H at the Σ9 (114)[1-10] symmetric tilt grain boundary in bcc Mo, interstitial, 1.19 solute atoms per nm² by LAK + Landauer transport (remark: the same calculation in r2SCAN missed its lab check on pure metals' clean boundaries) → excess specific resistance relative to the clean boundary -0.031 fΩ m², specific resistance 0.925 fΩ m², average probability of electron reflection 52.3 %, area-normalised Landauer conductance, G/A 0.5651 ×10¹⁵ S/m²
O-doped Σ5 (310)[001] symmetric tilt grain boundary in fcc Cu, interstitial, 2.47 solute atoms per nm² by PBEsol + Landauer transport (remark: the same calculation in r2SCAN missed its lab check on pure metals' clean boundaries) → excess specific resistance relative to the clean boundary 0.314 fΩ m², specific resistance 0.466 fΩ m², average probability of electron reflection 34.8 %, area-normalised Landauer conductance, G/A 0.7474 ×10¹⁵ S/m²
C at the (11-22)[1-100] symmetric tilt boundary in hexagonal close-packed Ru, interstitial, 1.06 solute atoms per nm² by PBEsol + Landauer transport (remark: the same calculation in r2SCAN missed its lab check on pure metals' clean boundaries; may not be converged) → excess specific resistance relative to the clean boundary 0.005 fΩ m², specific resistance 0.399 fΩ m², average probability of electron reflection 40.0 %, area-normalised Landauer conductance, G/A 1.003 ×10¹⁵ S/m²
Cu at the Σ11 (113)[1-10] symmetric tilt grain boundary in fcc Ir, substituting for Ir, 1.17 solute atoms per nm² by LAK + Landauer transport (remark: the same calculation in r2SCAN missed its lab check on pure metals' clean boundaries; may not be converged) → excess specific resistance relative to the clean boundary 0.066 fΩ m², specific resistance 0.365 fΩ m², average probability of electron reflection 42.2 %, area-normalised Landauer conductance, G/A 1.158 ×10¹⁵ S/m²
CsCl-type RuAl bicrystal with Ni-for-Al substitution at its Σ5 (310)[001] symmetric tilt boundary, 1.18 solute atoms per nm² by r2SCAN + Landauer transport (remark: this method missed its lab check on pure metals' clean boundaries; what a magnetic solute adds depends strongly on the functional; the functionals differ on the solute's moment; may not be converged) → excess specific resistance relative to the clean boundary 0.080 fΩ m², specific resistance 2.47 fΩ m², average probability of electron reflection 76.4 %, area-normalised Landauer conductance, G/A 0.3088 ×10¹⁵ S/m²
W at the Σ11 (113)[1-10] STGB of Rh (fcc), substituting for Rh, 1.19 solute atoms per nm² by r2SCAN + Landauer transport (remark: this method missed its lab check on pure metals' clean boundaries; the solute hardly binds there; the solute's site lies off the boundary plane; may not be converged) → excess specific resistance relative to the clean boundary 0.054 fΩ m², specific resistance 0.248 fΩ m², average probability of electron reflection 36.9 %, area-normalised Landauer conductance, G/A 1.490 ×10¹⁵ S/m²
CsCl-type NiAl bicrystal with Zn-for-Ni substitution at its Σ5 (310)[001] symmetric tilt boundary, 1.29 solute atoms per nm² by LAK + Landauer transport (remark: the same calculation in r2SCAN missed its lab check on pure metals' clean boundaries; may not be converged) → excess specific resistance relative to the clean boundary 0.021 fΩ m², specific resistance 0.616 fΩ m², average probability of electron reflection 38.1 %, area-normalised Landauer conductance, G/A 0.6182 ×10¹⁵ S/m²